tetragonal Mo5Si3 in I4/mcm, In substituting for Si (next to 8 Mo and 2 Si), 16.7% In by PBE → density of states N(E) averaged over approximately E$_{F}$ ± 0.4 eV 0.593 states/eV per atom
tetragonal TiYSi in No. 129 by rev-vdW-DF2 → density of states N(E) averaged over approximately E$_{F}$ ± 0.4 eV 1.071 states/eV per atom
orthorhombic Al$_{6}$ZnPd in No. 47, neutral palladium antisite on the aluminum site (site 3 of 3), 32 atoms per supercell by PBEsol → density of states N(E) averaged over approximately E$_{F}$ ± 0.4 eV 0.373 states/eV per atom
tetragonal Sr$_{4}$Pd$_{8}$As$_{4}$BiSbP$_{2}$ in No. 107 by PBE → density of states N(E) averaged over approximately E$_{F}$ ± 0.4 eV 0.444 states/eV per atom, energy of mixing ΔE$_{mix}$ (reference states: Sr$_{2}$Pd$_{4}$As$_{2}$SbP and Sr$_{2}$Pd$_{4}$As$_{2}$BiP, both in space group P4mm) 1.150 meV per atom
rhombohedral SiSn in No. 160, bismuth-for-tin substitution (next to 4 Sn), substituted fraction x = 1/16 by LDA → density of states N(E) averaged over approximately E$_{F}$ ± 0.4 eV 0.177 states/eV per atom
B2 AlNi in No. 221, gallium-for-aluminum substitution, 3.12% Ga-doped by r2SCAN → density of states N(E) averaged over approximately E$_{F}$ ± 0.4 eV 0.459 states/eV per atom
hexagonal MoWN$_{2}$ in No. 194, carbon-for-nitrogen substitution, substituted fraction x = 1/16 by AM05 → density of states N(E) averaged over approximately E$_{F}$ ± 0.4 eV 0.389 states/eV per atom
trigonal Si$_{4}$Ge$_{3}$Sn in No. 156, neutral germanium-site vacancy (site 2 of 3), 32 atoms per supercell by GFN1-xTB (tight binding) → density of states N(E) averaged over approximately E$_{F}$ ± 0.4 eV 0.269 states/eV per atom
Sn3C2Ge in P63mc, Ga substituting for Sn (next to 4 C), 16.7% Ga by AM05 → density of states N(E) averaged over approximately E$_{F}$ ± 0.4 eV 0.162 states/eV per atom
Pd in Fm-3m, Pt substituting for Pd, 1 in 27 by PBE (remark: doubtful) → density of states N(E) averaged over approximately E$_{F}$ ± 0.4 eV 1.633 states/eV per atom
TaSe$_{2}$, neutral selenium-site vacancy in a sheet, 36 atoms per supercell by r2SCAN → density of states N(E) averaged over approximately E$_{F}$ ± 0.4 eV 0.286 states/eV per atom
AuAg3 in P-6m2 by r2SCAN → density of states N(E) averaged over approximately E$_{F}$ ± 0.4 eV 0.255 states/eV per atom
trigonal WNb$_{3}$Hf$_{2}$N$_{6}$ in No. 156, tantalum-for-tungsten substitution, substituted fraction x = 1/4 by PBE → density of states N(E) averaged over approximately E$_{F}$ ± 0.4 eV 0.302 states/eV per atom
NbW2MoS8 in P-6m2, Sb substituting for S (site 4 of 4), 12.5% Sb by PBE+D3(BJ) (remark: doubtful) → density of states N(E) averaged over approximately E$_{F}$ ± 0.4 eV 0.118 states/eV per atom
trigonal GeSi$_{8}$C$_{3}$ in No. 156 by LDA → density of states N(E) averaged over approximately E$_{F}$ ± 0.4 eV 0.218 states/eV per atom
tetragonal LuH$_{2}$ in No. 139, at a (001) biaxial strain of -2% by PBEsol → density of states N(E) averaged over approximately E$_{F}$ ± 0.4 eV 0.190 states/eV per atom
orthorhombic NiGe in Pnma, (010) surface, 3.4 Å film by r2SCAN → density of states N(E) averaged over approximately E$_{F}$ ± 0.4 eV 0.632 states/eV per atom
MoVSe4 in P-6m2, Cr substituting for Mo, 1 in 4 by r2SCAN+rVV10 → density of states N(E) averaged over approximately E$_{F}$ ± 0.4 eV 0.167 states/eV per atom, degree of spin polarisation around E$_{F}$ -25.58 %, total magnetization of the cell 3.932 μ_B, maximum local spin moment 1.085 μ_B
Ta3Mo2C5 in C2/m by PBEsol → density of states N(E) averaged over approximately E$_{F}$ ± 0.4 eV 0.386 states/eV per atom
vacancy-ordered double perovskite Rb2WCl6 in Fm-3m, neutral Rb interstitial, 36-atom cell by SCAN (remark: doubtful: the average over energy may be far from the value at the Fermi level itself, and can even change the other way) → density of states N(E) averaged over approximately E$_{F}$ ± 0.4 eV 0.797 states/eV per atom
Pt4Ge3Si3 in P-6m2, neutral Pt interstitial, 30-atom cell by PW91 → density of states N(E) averaged over approximately E$_{F}$ ± 0.4 eV 0.334 states/eV per atom
tetragonal AlRu$_{2}$Ta in No. 123 by LDA → density of states N(E) averaged over approximately E$_{F}$ ± 0.4 eV 0.269 states/eV per atom
monoclinic IrTe$_{2}$ in No. 12 by r2SCAN → density of states N(E) averaged over approximately E$_{F}$ ± 0.4 eV 0.233 states/eV per atom
WMoSi2C4 in P3m1 by r2SCAN → density of states N(E) averaged over approximately E$_{F}$ ± 0.4 eV 0.403 states/eV per atom